Computed values

optB88-vdW on rev-vdW-DF2 geometries run on (100) face of bare copper, ordered monolayer of the phosphonic acid C8H19O3P (R-PO(OH)2 → RPO3* + H2, R = octyl), coverage 5.26 molecules nm⁻², 2 per surface cell (remark: not checked against measurements) finished: average reaction energy per adsorbate (uncoated surface and gas as reference, negative = favourable) = -1.34 eV